We ran rev-vdW-DF2 on the reaction Ir(C2H4)(Cp)* → Ir(Cp)* + C2H4* on Si-terminated IrSi(011) (axes b < a < c) and found that its Ir-C distance in the transition state (breaking bond) is 2.65 Å, its magnitude of the transition state's imaginary frequency (rigid slab) is 172 cm-1, its net Bader charge on the adsorbate in the transition state is -0.46 e and its zero-point correction to the forward barrier is -0.05 eV.